formula & space group & method & remark & energy relative to the Pmmm ordering [meV/atom] \\
\hline
tetragonal CrFeRh$_2$ & #139 & r2SCAN & doubtful: it includes the strain energy of another functional's geometry & 13.18 \\